Computed values

low-density amorphous InGaZnO4 (4.75 g/cm³), O atom (bonded to 3 In at 2.03 to 2.13 Å), defect-free, melt-quenched sample 2 by LAK on r²SCAN geometries (remark: such values missed their lab check; a learned potential made the glass) => C_Q(¹⁷O) 5.50 MHz